Calculated properties

Formula, Symmetry, Functional, Theoretical smallest direct gap [eV]
Ba2MgB2O6, #166, PBEsol, 4.850